crystal & space group & theory & remark & result \\
\hline
LaHfPd$_4$Al$_2$ & P$\bar{6}$m2, No. 187 & r2SCAN meta-GGA & - & field gradient Vzz (La) -14.0 ×10²¹ V/m²; field gradient's asymmetry (La) 0.00; quadrupole coupling size (La) 69.9 MHz; highest NQR line (La) 15.0 MHz; field gradient Vzz (Hf) -15.2 ×10²¹ V/m²; field gradient's asymmetry (Hf) 0.00 \\
RhCuZn$_2$ & I4/mmm, No. 139 & r2SCAN meta-GGA & - & mean Bader charge (Rh) -0.68 e; mean Bader charge (Cu) 0.01 e; mean Bader charge (Zn) 0.33 e \\
Ba2In6Ge3 & P-62m & r2SCAN meta-GGA & elastically unstable & density 6.29 g/cm³ \\
Ti$_2$Zn$_5$Al & Pbam, No. 55 & r2SCAN meta-GGA & - & shear modulus 70.6 GPa; Young's modulus 176 GPa; Poisson ratio 0.24; density 6.37 g/cm³; hydrostatic bulk modulus 115 GPa; universal anisotropy index 0.46 \\
Li$_2$ThGeSe$_4$ & P2/m, No. 10 & r2SCAN meta-GGA & - & distance to the next valence band 0.79 eV \\
Y$_3$MoC$_3$ & Cmcm, No. 63 & r2SCAN meta-GGA & - & resistivity times mean free path along worst axis 91.2 ×10⁻¹⁶ Ω m²; spin polarisation of current 18 % \\
Sc$_6$Ge$_2$SiS$_3$ & C2/m, No. 12 & r2SCAN meta-GGA & - & states at the Fermi level per eV per atom of its element (Sc 3d) 0.28; states at the Fermi level per eV per atom of its element (Ge 4s) 0.001; states at the Fermi level per eV per atom of its element (Ge 4p) 0.26; states at the Fermi level per eV per atom of its element (Si 3p) 0.25; states at the Fermi level per eV per atom of its element (S 3p) 0.044 \\
LuNiSn & Pnma, No. 62 & r2SCAN meta-GGA & - & nearest neighbours (Ni–Sn) 2.55 Å; nearest neighbours (Lu–Ni) 2.93 Å \\
YAu$_2$Sb & I4/mmm, No. 139 & r2SCAN meta-GGA & - & interband ε2 (3 eV) 11; interband ε2 (5 eV) 7.1 \\
Te2Br & Pnma & r2SCAN+rVV10 & - & mean Bader charge (Te) 0.25 e; mean Bader charge (Br) -0.51 e \\
Cu$_3$Ni$_4$ZrO$_{12}$ & Im$\bar{3}$, No. 204 & r2SCAN+U & - & mean Bader basin volume (Cu) 9.2 Å³; mean Bader basin volume (Ni) 7.0 Å³; mean Bader basin volume (Zr) 10.2 Å³; mean Bader basin volume (O) 9.8 Å³ \\
AgAu$_5$Sb$_6$ & C2/m, No. 12 & r2SCAN meta-GGA & - & resistivity times mean free path along worst axis 10.9 ×10⁻¹⁶ Ω m² \\
Nb$_6$FeCu & I4/mmm, No. 139 & r2SCAN meta-GGA & - & states at the Fermi level per eV per atom of its element (Nb 4d) 0.91; states at the Fermi level per eV per atom of its element (Fe 3d) 0.87; states at the Fermi level per eV per atom of its element (Cu 3d) 0.23 \\
CrSnTaO$_6$ & P$\bar{3}$1c, No. 163 & HSE06 hybrid DFT & - & calculated least direct gap 4.17 eV; calculated band gap with spin-orbit coupling 4.06 eV \\
Ba$_3$MnHf$_2$O$_9$ & P$\bar{3}$m1, No. 164 & r2SCAN+U & - & volume 13.6 Å³/atom \\
PbS & P2$_1$/m, No. 11 & r2SCAN+rVV10 & - & distance to the next valence band 0.46 eV \\
Zr$_4$Ni$_3$Ir & Pmm2, No. 25 & r2SCAN meta-GGA & - & formation energy -0.58 eV/atom \\
NH4Y(C2O4)(SO4)·H2O & P21/c & r2SCAN+rVV10 & - & distance to the next valence band 0.00 eV \\
KBSe3 & Cc & r2SCAN+rVV10 shifted to the HSE06 gap & - & refractive index at long wavelengths 2.26; electronic permittivity 5.09; refractive index at 589 nm 2.40; birefringence at long wavelengths 0.376; birefringence at 589 nm 0.491; onset of direct absorption at 1 per μm 2.55 eV \\
hashemite (BaCrO$_4$) & - & r2SCAN meta-GGA & - & electron mass (along a) 6.8 m_e; electron mass (along b) 9.9 m_e; electron mass (along c) 12 m_e \\
rock-salt ScSe & Fm-3m & r2SCAN meta-GGA & - & mean Bader basin volume (Sc) 11.6 Å³; mean Bader basin volume (Se) 29.1 Å³ \\
Y$_4$Mg$_3$Cu$_2$ & C2/m, No. 12 & r2SCAN meta-GGA & - & absorption of a small sphere in water (400 to 700 nm) 22 μm²/μm³; absorption of a small sphere in water (700 to 1350 nm) 5.7 μm²/μm³ \\
Cu2GeTe3 & Cc & r2SCAN+rVV10 & - & mean Bader basin volume (Cu) 16.7 Å³; mean Bader basin volume (Ge) 21.4 Å³; mean Bader basin volume (Te) 34.5 Å³ \\
HoSe$_2$ & P4/nmm, No. 129 & r2SCAN meta-GGA & - & states at the Fermi level 0.13 per eV per atom \\